Simulation summary

- monoclinic HfO2 (space group P21/c), W on Hf's site next to a vacancy of O, charge +2, spin 1, on the O site with 3 Hf at a mean 2.08 Å, about C1 symmetry, nucleus: Hf with 7 O at 2.04 to 2.23 Å, 3.37 Å from the atom with the most spin: HSE06 (remark: hardly checked against measurements for such a metal; the isotropic part lacks core polarization) principal component of A(¹⁷⁷Hf) with the smallest absolute value 12.7 MHz, ¹⁷⁷Hf principal hyperfine coupling constant (middle by magnitude) 13.2 MHz, ¹⁷⁷Hf principal hyperfine coupling constant (largest in magnitude) 14.3 MHz